{"formula": "aqueous conversion of [Ba(H2PO4)(H2O)8]⁺ (tricapped trigonal prismatic, singlet, ligand bound by 1 phosphoryl O, protonated at phosphoryl O ×2) to [Ba(H2PO4)(H2O)8]⁺ (tricapped trigonal prismatic, singlet, ligand bound by 1 phosphoryl OH, protonated at coordinated phosphoryl O and phosphoryl O)", "case": "ligand, in any protonation state: phosphate", "xc": "PBE0-D3(BJ)/SMD//B3LYP-D4 with no outer waters", "remark": "not checked against measurements", "standard Gibbs energy difference (products − reactants) at 25 °C [kJ mol⁻¹]": -3.2}
{"formula": "the aqueous conversion of [Hf(C6H5O7)(OH)(H2O)3] (distorted capped trigonal prismatic, singlet, ligand bound by 1 alcohol O and 2 carboxyl O, protonated at carboxyl O) to [Hf(C6H6O7)(OH)2(H2O)2] (pentagonal bipyramidal, singlet, ligand bound by 1 alcohol OH and 2 carboxyl O, protonated at carboxyl O and coordinated alcohol O)", "case": "balanced by liquid water; ligand, in any protonation state: citrate", "xc": "r2SCAN-D4/SMD//B3LYP-D4 with no outer waters", "remark": "not checked against measurements", "standard Gibbs energy difference (products − reactants) at 25 °C [kJ mol⁻¹]": 11.8}
{"formula": "aqueous conversion of [Au(C2H8NO)(OH)(H2O)2]³⁺ (square planar, singlet, ligand bound by 1 amine N, protonated at alcohol O ×2) to [Au(C2H7NO)(H2O)3]³⁺ (square planar, singlet, ligand bound by 1 amine N, protonated at alcohol O)", "case": "balanced by liquid water; ligand, in any protonation state: ethanolamine", "xc": "r2SCAN-D4/SMD//B3LYP-D4 with no outer waters", "remark": "not checked against measurements; a structure keeps a stray imaginary mode", "standard Gibbs energy difference (products − reactants) at 25 °C [kJ mol⁻¹]": 5.6}
{"formula": "aqueous conversion of [Cu(CN)(H2O)3] (roughly tetrahedral, singlet, ligand bound by 1 C) to [Cu(CN)(H2O)2] (trigonal planar, singlet, ligand bound by 1 C)", "case": "balanced by liquid water; ligand, in any protonation state: cyanide", "xc": "ωB97M-V/SMD//B3LYP-D4 with no outer waters", "remark": "not checked against measurements", "standard Gibbs energy difference (products − reactants) at 25 °C [kJ mol⁻¹]": -6.4}
{"formula": "aqueous conversion of [ZrCl(OH)3(H2O)2] (distorted octahedral, singlet) to [ZrCl(OH)3(H2O)3] (capped octahedral, singlet)", "case": "liquid water as the balancing species", "xc": "PBE0-D3(BJ)/SMD//B3LYP-D4 with no outer waters", "remark": "not checked against measurements", "standard Gibbs energy difference (products − reactants) at 25 °C [kJ mol⁻¹]": 33.8}
{"formula": "aqueous conversion of [Bi(C6H5O7)(H2O)4] (distorted capped trigonal prismatic, singlet, ligand bound by 1 alcohol O and 2 carboxyl O, protonated at carboxyl O) to [Bi(C6H5O7)(H2O)3] (octahedral, singlet, ligand bound by 1 alcohol O and 2 carboxyl O, protonated at carboxyl O)", "case": "balanced by liquid water; ligand, in any protonation state: citrate", "xc": "PBE0-D3(BJ)/SMD//B3LYP-D4 with no outer waters", "remark": "not checked against measurements", "standard Gibbs energy difference (products − reactants) at 25 °C [kJ mol⁻¹]": -8.4}
{"formula": "aqueous conversion of [La(C3H2O4)(H2O)8]⁺ (capped square antiprismatic, singlet, ligand bound by 1 carboxyl O) to [La(C3H2O4)(H2O)7]⁺ (square antiprismatic, singlet, ligand bound by 1 carboxyl O)", "case": "balanced by liquid water; ligand, in any protonation state: malonate", "xc": "LC-ωPBE-D3(BJ)/SMD//B3LYP-D4 with no outer waters", "remark": "not checked against measurements", "standard Gibbs energy difference (products − reactants) at 25 °C [kJ mol⁻¹]": -9.5}
{"formula": "the aqueous conversion of [SnCl2(H2O)2] (seesaw, singlet) to [SnCl2(H2O)] (trigonal pyramidal, singlet)", "case": "balanced by liquid water", "xc": "r2SCAN-D4/SMD//B3LYP-D4 with no outer waters", "remark": "not checked against measurements", "standard Gibbs energy difference (products − reactants) at 25 °C [kJ mol⁻¹]": -1.3}
{"formula": "the aqueous conversion of [Cu(C3H2O4)(H2O)2]⁻ (T-shaped, singlet, ligand bound by 1 carboxyl O) to [Cu(C3H2O4)(H2O)]⁻ (T-shaped, singlet, ligand bound by 2 carboxyl O)", "case": "balanced by liquid water; ligand, in any protonation state: malonate", "xc": "PBE0-D3(BJ)/SMD//B3LYP-D4 with no outer waters", "remark": "not checked against measurements", "standard Gibbs energy difference (products − reactants) at 25 °C [kJ mol⁻¹]": -12.1}
{"formula": "aqueous conversion of [WO2(C6H6O7)(OH)]⁻ (distorted octahedral, singlet, ligand bound by 1 alcohol O and 2 carboxyl O, protonated at carboxyl O ×2) to [WO(C6H5O7)(OH)2]⁻ (octahedral, singlet, ligand bound by 1 alcohol O and 2 carboxyl O, protonated at carboxyl O)", "case": "balanced by liquid water; ligand, in any protonation state: citrate", "xc": "ωB97M-V/SMD//B3LYP-D4 with no outer waters", "remark": "not checked against measurements", "standard Gibbs energy difference (products − reactants) at 25 °C [kJ mol⁻¹]": -3.7}
{"formula": "aqueous conversion of [ReOF5(H2O)] (pentagonal bipyramidal, singlet) to [ReOF5] (octahedral, singlet)", "case": "liquid water as the balancing species", "xc": "r2SCAN-D4/SMD//B3LYP-D4 with no outer waters", "remark": "not checked against measurements", "standard Gibbs energy difference (products − reactants) at 25 °C [kJ mol⁻¹]": -5.4}
{"formula": "the aqueous conversion of [Si(C3H2O4)(C3H3O4)(OH)(H2O)2] (octahedral, singlet, ligand bound by 3 carboxyl O, protonated at carboxyl O) to [Si(C3H3O4)2(OH)2] (tetrahedral, singlet, ligand bound by 2 carboxyl O, protonated at carboxyl O ×2)", "case": "balanced by liquid water; ligand, in any protonation state: malonate", "xc": "PBE0-D3(BJ)/SMD//B3LYP-D4 with no outer waters", "remark": "not checked against measurements", "standard Gibbs energy difference (products − reactants) at 25 °C [kJ mol⁻¹]": -15.6}
{"formula": "aqueous conversion of [Cu(H2PO2)(H2O)5]⁺ (octahedral, doublet, ligand bound by 1 O) to [Cu(H2PO2)(H2O)3]⁺ (square planar, doublet, ligand bound by 1 O)", "case": "balanced by liquid water; ligand, in any protonation state: hypophosphite", "xc": "LC-ωPBE-D3(BJ)/SMD//B3LYP-D4 with no outer waters", "remark": "not checked against measurements", "standard Gibbs energy difference (products − reactants) at 25 °C [kJ mol⁻¹]": 6.0}
{"formula": "octahedral-to-trigonal-bipyramidal coordination change from singlet [MgCl(H₂O)₅]⁺ to singlet [MgCl(H₂O)₄]⁺ in water", "case": "liquid water as the balancing species", "xc": "PBE0-D3(BJ)/SMD//B3LYP-D4 with no outer waters", "remark": "not checked against measurements", "standard Gibbs energy difference (products − reactants) at 25 °C [kJ mol⁻¹]": 11.3}
{"formula": "aqueous conversion of [MnF2(OH)(H2O)]⁻ (distorted tetrahedral, sextet) to [MnF2(OH)]⁻ (trigonal planar, sextet)", "case": "liquid water as the balancing species", "xc": "PBE0-D3(BJ)/SMD//B3LYP-D4 with no outer waters", "remark": "not checked against measurements", "standard Gibbs energy difference (products − reactants) at 25 °C [kJ mol⁻¹]": 13.1}
{"formula": "aqueous conversion of [In(NH2OH)(H2O)5]³⁺ (octahedral, singlet, ligand bound by 1 O on N, protonated at amine N) to [In(NH2OH)(H2O)6]³⁺ (capped octahedral, singlet, ligand bound by 1 O on N, protonated at amine N)", "case": "balanced by liquid water; ligand, in any protonation state: hydroxylamine", "xc": "r2SCAN-D4/SMD//B3LYP-D4 with no outer waters", "remark": "not checked against measurements", "standard Gibbs energy difference (products − reactants) at 25 °C [kJ mol⁻¹]": 7.2}
{"formula": "aqueous conversion of [Pb(C2H3O2)(H2O)3]⁺ (roughly square pyramidal, singlet, ligand bound by 2 carboxyl O) to [Pb(C2H3O2)(H2O)2]⁺ (pyramidal, with the ion at the apex, singlet, ligand bound by 2 carboxyl O)", "case": "balanced by liquid water; ligand, in any protonation state: acetate", "xc": "PBE0-D3(BJ)/SMD//B3LYP-D4 with no outer waters", "remark": "not checked against measurements", "standard Gibbs energy difference (products − reactants) at 25 °C [kJ mol⁻¹]": 0.7}
{"formula": "the aqueous conversion of [CuF2(OH)(H2O)]⁻ (square planar, doublet) to [CuF2(OH)]⁻ (T-shaped, doublet)", "case": "balanced by liquid water", "xc": "PBE0-D3(BJ)/SMD//B3LYP-D4 with no outer waters", "remark": "not checked against measurements", "standard Gibbs energy difference (products − reactants) at 25 °C [kJ mol⁻¹]": 11.0}
{"formula": "the aqueous conversion of [TiO(C2H3O2)(OH)3(H2O)]²⁻ (distorted octahedral, singlet, ligand bound by 1 carboxyl O) to [TiO(C2H3O2)(OH)3]²⁻ (square pyramidal, singlet, ligand bound by 1 carboxyl O)", "case": "balanced by liquid water; ligand, in any protonation state: acetate", "xc": "ωB97M-V/SMD//B3LYP-D4 with no outer waters", "remark": "not checked against measurements", "standard Gibbs energy difference (products − reactants) at 25 °C [kJ mol⁻¹]": -13.5}
{"formula": "aqueous conversion of [CrF2(H2O)3] (square pyramidal, quintet) to [CrF2(H2O)4] (octahedral, quintet)", "case": "liquid water as the balancing species", "xc": "ωB97M-V/SMD//B3LYP-D4 with no outer waters", "remark": "not checked against measurements", "standard Gibbs energy difference (products − reactants) at 25 °C [kJ mol⁻¹]": 9.7}
{"formula": "aqueous conversion of [SnF2(H2O)] (distorted trigonal pyramidal, singlet) to [SnF2(H2O)2] (seesaw, singlet)", "case": "liquid water as the balancing species", "xc": "r2SCAN-D4/SMD//B3LYP-D4 with no outer waters", "remark": "not checked against measurements", "standard Gibbs energy difference (products − reactants) at 25 °C [kJ mol⁻¹]": 1.5}
{"formula": "aqueous conversion of [Ce(HSO4)(H2O)7]²⁺ (square antiprismatic, doublet, ligand bound by 1 sulfuryl O, protonated at sulfuryl O) to [Ce(HSO4)(H2O)8]²⁺ (tricapped trigonal prismatic, doublet, ligand bound by 1 sulfuryl O, protonated at sulfuryl O)", "case": "balanced by liquid water; ligand, in any protonation state: sulfate", "xc": "LC-ωPBE-D3(BJ)/SMD//B3LYP-D4 with no outer waters", "remark": "not checked against measurements", "standard Gibbs energy difference (products − reactants) at 25 °C [kJ mol⁻¹]": 7.5}
{"formula": "the aqueous conversion of [Al(HO2)3(H2O)3] (octahedral, singlet, ligand bound by 3 O, protonated at O ×3) to [Al(HO2)3(H2O)2] (trigonal bipyramidal, singlet, ligand bound by 3 O, protonated at O ×3)", "case": "balanced by liquid water; ligand, in any protonation state: peroxide", "xc": "PBE0-D3(BJ)/SMD//B3LYP-D4 with no outer waters", "remark": "not checked against measurements", "standard Gibbs energy difference (products − reactants) at 25 °C [kJ mol⁻¹]": -11.2}
{"formula": "aqueous conversion of [Mn(C2H2N3)(H2O)5]⁺ (octahedral, sextet, ligand bound by 1 ring N) to [Mn(C2H3N3)(OH)(H2O)3]⁺ (trigonal bipyramidal, sextet, ligand bound by 1 ring N, protonated at ring N)", "case": "balanced by liquid water; ligand, in any protonation state: 1,2,4-triazole", "xc": "PBE0-D3(BJ)/SMD//B3LYP-D4 with no outer waters", "remark": "not checked against measurements", "standard Gibbs energy difference (products − reactants) at 25 °C [kJ mol⁻¹]": 25.5}
{"formula": "aqueous conversion of [Co(C6H5O3)(H2O)4]⁺ (octahedral, quartet, ligand bound by 1 carbonyl O and 1 phenolic O) to [Co(C6H5O3)(H2O)3]⁺ (trigonal bipyramidal, quartet, ligand bound by 1 carbonyl O and 1 phenolic O)", "case": "balanced by liquid water; ligand, in any protonation state: maltolate", "xc": "ωB97M-V/SMD//B3LYP-D4 with no outer waters", "remark": "not checked against measurements", "standard Gibbs energy difference (products − reactants) at 25 °C [kJ mol⁻¹]": 11.5}
{"formula": "aqueous conversion of [CdCl(OH)(H2O)3] (distorted trigonal bipyramidal, singlet) to [CdCl(OH)(H2O)] (T-shaped, singlet)", "case": "liquid water as the balancing species", "xc": "LC-ωPBE-D3(BJ)/SMD//B3LYP-D4 with no outer waters", "remark": "not checked against measurements", "standard Gibbs energy difference (products − reactants) at 25 °C [kJ mol⁻¹]": 1.2}
{"formula": "the aqueous conversion of [Cu(C3H4N2)2]⁺ (linear, singlet, ligand bound by 2 ring N, protonated at ring N ×2) to [Cu(C3H4N2)2(H2O)2]⁺ (seesaw, singlet, ligand bound by 2 ring N, protonated at ring N ×2)", "case": "balanced by liquid water; ligand, in any protonation state: pyrazole", "xc": "ωB97M-V/SMD//B3LYP-D4 with 12 explicit outer waters and a learned potential's vibrations", "remark": "not checked against measurements; unsure by about 10 kJ/mol", "standard Gibbs energy difference (products − reactants) at 25 °C [kJ mol⁻¹]": 3.0}
{"formula": "the aqueous conversion of [Ti(C2O4)(OH)(H2O)3]⁺ (distorted octahedral, singlet, ligand bound by 2 carboxyl O) to [Ti(C2O4)(OH)(H2O)4]⁺ (pentagonal bipyramidal, singlet, ligand bound by 2 carboxyl O)", "case": "balanced by liquid water; ligand, in any protonation state: oxalate", "xc": "LC-ωPBE-D3(BJ)/SMD//B3LYP-D4 with no outer waters", "remark": "not checked against measurements", "standard Gibbs energy difference (products − reactants) at 25 °C [kJ mol⁻¹]": 17.3}
{"formula": "aqueous conversion of [Cu(C2H4NO2)(H2O)] (distorted T-shaped, singlet, ligand bound by 1 amine N and 1 carboxyl O) to [Cu(C2H4NO2)(H2O)2] (T-shaped, singlet, ligand bound by 1 amine N)", "case": "balanced by liquid water; ligand, in any protonation state: glycinate", "xc": "ωB97M-V/SMD//B3LYP-D4 with no outer waters", "remark": "not checked against measurements", "standard Gibbs energy difference (products − reactants) at 25 °C [kJ mol⁻¹]": 17.0}
{"formula": "aqueous conversion of [Co(OH)3(H2O)3] (octahedral, singlet) to [Co(OH)3(H2O)2] (trigonal bipyramidal, quintet)", "case": "liquid water as the balancing species", "xc": "ωB97M-V/SMD//B3LYP-D4 with no outer waters", "remark": "not checked against measurements", "standard Gibbs energy difference (products − reactants) at 25 °C [kJ mol⁻¹]": -3.0}
{"formula": "aqueous conversion of [Mn(HO2)2(H2O)4]⁺ (octahedral, quintet, ligand bound by 2 O, protonated at O ×2) to [Mn(HO2)2(H2O)3]⁺ (square pyramidal, quintet, ligand bound by 2 O, protonated at O ×2)", "case": "balanced by liquid water; ligand, in any protonation state: peroxide", "xc": "ωB97M-V/SMD//B3LYP-D4 with no outer waters", "remark": "not checked against measurements", "standard Gibbs energy difference (products − reactants) at 25 °C [kJ mol⁻¹]": 15.8}
{"formula": "aqueous conversion of [ZrCl3(OH)(H2O)2] (distorted octahedral, singlet) to [ZrCl3(OH)(H2O)3] (capped trigonal prismatic, singlet)", "case": "liquid water as the balancing species", "xc": "LC-ωPBE-D3(BJ)/SMD//B3LYP-D4 with no outer waters", "remark": "not checked against measurements", "standard Gibbs energy difference (products − reactants) at 25 °C [kJ mol⁻¹]": 27.0}